First-principles data

FeB-type CuLa
functional: r2SCAN
heat of formation: -0.16 eV/atom